DFT results

D011 Al3Ni, r2SCAN structure, axes c < a < b / GGA-PBEsol / ⟨vF⟩: 7.32 ×10⁵ m/s
bare a-InGaZnO4 surface, Si atom (in ClH2Si; bonded to 2 H and Cl, and to O of the surface) of reacted SiH2Cl2 (split into ClH2Si (on O and Zn) and Cl (on Ga)), coverage 0.86 per nm² / r²SCAN on r²SCAN+rVV10 geometries (remark: one small patch, and a learned potential made the glass; other products may be lower) / Q_Bader of Si (ground state): 2.81 e / Bader charge on Si in the core-hole state, including the charge of the hole: 2.27 e / adsorbate's uptake of Bader electrons in response to core ionisation (overstates the charge transfer): 0.34
a-InGaZnO (In:Ga:Zn = 3:1:2), O atom (neighbours Zn at 1.92 Å (which has 4 O), Zn at 2.08 Å (4 O), In at 2.17 Å (6 O), In at 2.24 Å (5 O); 1.94 Å from the defect) at an O vacancy (charge +2; the missing O was bonded to 2 In and 1 Zn; nearest metals Zn at 2.0 Å, In at 2.3 Å, In at 2.6 Å, Ga at 3.2 Å and Zn at 3.3 Å) / LAK on r²SCAN geometries (remark: such values missed their lab check; a learned potential made the glass) / ¹⁷O NMR quadrupolar coupling parameter C_Q: 2.43 MHz / electric-field-gradient (EFG) asymmetry η: 0.16
tetragonal Lu2Pd2In (#127), r2SCAN structure / r²SCAN + Boltzmann transport with a constant mean free path (remark: not checked against measurements) / orbital magnetoresistance with the field perpendicular to the current (three-axis average, field × mean free path = 100 T nm): 3.7 % / orbital magnetoresistance with the field perpendicular to the current (three-axis average, field × mean free path = 1000 T nm): 70 % / three-axis-averaged longitudinal orbital magnetoresistance at Bλ = 100 T·nm: 1.0 % / three-axis-averaged longitudinal orbital magnetoresistance at Bλ = 1000 T·nm: 11 %
HfO2 (polar orthorhombic, Pca2_1) with Ce on 6.25% of cation sites, dopants filling adjacent cation planes in turn, the planes perpendicular to the orthorhombic c axis of the polar phase, stress-free, Hf30Ce2O64 cell, uniform polarization reversal with the polar and spacer layers swapping roles / LDA (remark: not checked against measurements; another path to the same state is lower) / barrier height for polarization switching: 124.4 meV per formula unit
Si(100)-(2×1), with one H on each dimer atom versus methylated amorphous SiO2 (a model of SiOCH), with 2.8 Si-CH3 and 1.4 OH per nm², initial uptake of SiH2I2 after the inhibitor (dimethylamino)trimethylsilane (100 Pa; a layer with a one-molecule gap in each cell wherever it stays, which leaves SiOCH with none), precursor at 10 Pa / transition-state theory on ωB97M-V//r²SCAN+rVV10 (no better than guessing on published processes) (remark: r2SCAN+rVV10 missed its lab check on sticking probabilities; first steps on ideal surfaces, not a film's selectivity; one patch of a glass that a learned potential made; the limits are for a further step that takes 1 s or no time; the slab may have a lower form; this approach missed its lab check on selectivity; uptake on H-terminated Si is rough) / lower-bound log10 uptake selectivity (rate on H-terminated Si over rate on SiOCH) at 250 °C: -7.0 / lower-bound log10 uptake selectivity (rate on H-terminated Si over rate on SiOCH) at 400 °C: -5.0 / lower-bound log10 uptake selectivity (rate on H-terminated Si over rate on SiOCH) at 550 °C: -3.8 / upper bound on log10 of the ratio of the uptake rate on H-terminated Si to that on SiOCH at 250 °C: -5.5 / upper bound on log10 of the ratio of the uptake rate on H-terminated Si to that on SiOCH at 400 °C: -3.9 / upper bound on log10 of the ratio of the uptake rate on H-terminated Si to that on SiOCH at 550 °C: -2.8
initially bare Al(111), after adsorbing 1.2 F per nm², 0.83 nm² cell / r²SCAN+rVV10 (remark: from a provisional projection) / initial-state average ICOHP of the back bonds to Al left unbroken, for surface Al that gains 1 added F neighbours: -1.97 eV / final-state average ICOHP of the unbroken back bonds to Al of surface Al atoms having 1 added F neighbors: -1.62 eV
CoSi (P213), W on Co's site / GGA-PBEsol (remark: not checked against measurements) / formation energy relative to the most stable W site in the extreme Co-rich limit, where a native defect has zero formation energy: 2.48 eV / formation energy relative to the most stable W site in the extreme Si-rich limit, where a native defect has zero formation energy: 0.00 eV / formation energy relative to the most stable W site, at the midpoint of the chemical potential range: 0.44 eV
cubic Zr3Au2Al (#227), r2SCAN structure / LAK / ballistic conductance per unit area across the (001) plane: 0.249 ×10¹⁵ S/m² / ballistic conductance per unit area across the (110) plane: 0.246 ×10¹⁵ S/m² / ballistic conductance per unit area across the (111) plane: 0.247 ×10¹⁵ S/m²
TiO2 (anatase), (101) film at -1% biaxial strain, space group C2/m, the ideal anatase cell's axes / r²SCAN+rVV10 (remark: not checked against measurements) / lattice parameter along the a axis: 3.797 Å / unit-cell dimension b: 3.737 Å / c: 9.474 Å / V/Z: 33.61 Å^3 / largest cell-angle deviation Δθ_max from 90°: 1.0 deg
the reaction CH3NH* → CH2NH* + H* on Mo/N-terminated β-Mo2N(001) / RPBE//rev-vdW-DF2 / forward activation barrier from the adsorbed reactant: 0.98 eV
cubic Pd5Cu5B2 (#216), r2SCAN structure / r²SCAN / ballistic conductance per unit area across the (001) plane: 0.314 ×10¹⁵ S/m² / ballistic conductance per unit area across the (110) plane: 0.335 ×10¹⁵ S/m² / ballistic conductance per unit area across the (111) plane: 0.338 ×10¹⁵ S/m²
α-quartz SiO2(0001) with 9.7 geminal silanols per nm², after adsorbing 2.8 HF per nm², 1.44 nm² cell / HSE06//r²SCAN+rVV10 / modification-induced vacuum level shift, measured against the potential deep inside the slab: -0.03 eV
gaseous Mg(SH), name: (sulfanyl)magnesium / ωB97M-V//ωB97X-D3(BJ) / contribution of magnesium 3s atomic orbitals to the molecular orbital that loses an electron on vertical ionization: 69 % / contribution of sulfur 3p atomic orbitals to the molecular orbital that loses an electron on vertical ionization: 19 % / proportion of the orbital losing an electron on vertical ionization that is not described by the free atoms' occupied shells: 10 % / r_rms of the orbital vacated on vertical ionisation: 2.0 Å
two-atom system of uncharged Ti and Sr in free space, lowest electronic state found, relative to the separate atoms / scalar-relativistic PBE0 (remark: not checked against measurements) / interaction potential at an internuclear distance of 1.2 Å: 56.02 eV / interaction potential at an internuclear distance of 1.3 Å: 37.39 eV / interaction potential at an internuclear distance of 1.4 Å: 25.03 eV / interaction potential at an internuclear distance of 1.5 Å: 16.75 eV / interaction potential at an internuclear distance of 1.6 Å: 11.22 eV / interaction potential at an internuclear distance of 1.8 Å: 5.171 eV
rutile TiO2/SnO2 (001) superlattice, 2 and 1 cation planes in turn, stress-free, space group P21/c, the ideal rutile cell's axes a ≤ b / GGA-PBEsol (remark: the same calculation in r2SCAN+rVV10 missed its lab check; the rutile cell can't hold a distortion that may lower it; undoped rutile TiO2 comes out much too soft) / soft-mode frequency ωs in the a direction: 197 1/cm / frequency of the soft mode polarized along b: 185 1/cm / soft-mode frequency (E ∥ c): 217 1/cm / soft-mode fraction of the ionic dielectric tensor component ε_ion,aa: 0.77 / Δε_soft/ε_ion along b: 0.85 / proportion of the ionic dielectric response along c arising from the soft phonon: 0.26
free-standing 2H-MoSe2 monolayer with Ir at the Mo site / rev-vdW-DF2 (remark: such values missed their lab check) / (2+/+) CTL above the VBM: -0.44 eV / (2+/+) CTL below the CBM: 1.94 eV / ε(+2/+1) − E_vac: -5.98 eV / (+/0) CTL above the VBM: 0.57 eV / (+/0) CTL below the CBM: 0.92 eV / ε(+1/0) − E_vac: -4.96 eV
Mo(cyclo[C(CHCH3)CHCHCHCH])(EtCp) adsorbed on Mo(110) / RPBE//rev-vdW-DF2 (remark: the same calculation in rev-vdW-DF2 missed its lab check) / formation energy relative to Mo(s), CH4(g) and H2(g): 14.99 eV
bare (0001) surface of α-Al2O3, band of the antisymmetric C-H stretch of CH3 bonded to Si (the lower in wavenumber of 2 such; 2 modes per cell) at the reacting site after the step SiMe3(NMe2) → SiMe3* + NMe2*, 1.4 nm² cell / r²SCAN+rVV10 (remark: such values missed their lab check in r2SCAN+rVV10; the product may have lower forms) / harmonic band position averaged over modes with intensities as weights: 3088 1/cm / Morse-corrected vibrational frequency: 2961 1/cm / harmonic wavenumber ν̃ of the deuterated analogue (D instead of H): 2283 1/cm
two-atom system of uncharged Tc and I in free space, lowest electronic state found, relative to the separate atoms / scalar-relativistic CCSD(T) (remark: not checked against measurements) / interaction potential at an internuclear distance of 0.35 Å: 8720.0 eV / interaction potential at an internuclear distance of 0.4 Å: 6009.8 eV / interaction potential at an internuclear distance of 0.45 Å: 4336.8 eV / interaction potential at an internuclear distance of 0.5 Å: 3230.5 eV / interaction potential at an internuclear distance of 0.6 Å: 1852.5 eV / interaction potential at an internuclear distance of 0.7 Å: 1070.6 eV
gas-phase reaction Ga(NEt2)3 → GaH(NEt2)2 + EtN=CHMe / ωB97M(2)//PBE0-D3(BJ) (remark: not checked against measurements) / ΔH‡ (298 K), one step: 167.5 kJ mol⁻¹
otherwise clean Si(001)-2×1 with an in-plane strain of −3.0%, reaction Cl* + H* → HCl(g) (recombinative desorption) at neighbouring atoms of two dimers in one row (Si-Cl and Si-H), 2.22 nm² cell / RPBE//r²SCAN+rVV10 (remark: not checked against measurements; a state with two lone dangling bonds may have a lower, spin-polarized form) / energy of reaction to the separated products: 1.83 eV
product complex of the gas-phase reaction Hf(CH3)2Cp2 + SiH(OSiH3)3 → HfH(CH3)Cp2 + Si(CH3)(OSiH3)3, singlet; second reactant: a molecular model of a hydride; surface modeled: silica / r²SCAN-D4//ωB97X-D3(BJ) (remark: not checked against measurements) / ΔH_298 with respect to the isolated reactants: -56.6 kJ mol⁻¹
pristine (111) facet of Cu, ordered monolayer of the alcohol C4H10O (R-OH → RO* + ½ H2, R = butyl) / rev-vdW-DF2 (remark: not checked against measurements; a small difference, which magnifies errors) / reaction energy ΔEr per molecule inserted into the monolayer (from 3.64 to 4.55 molecules/nm², negative if downhill): -0.3 eV / reaction energy ΔEr per molecule inserted into the monolayer (from 4.55 to 5.21 molecules/nm², negative if downhill): 0.0 eV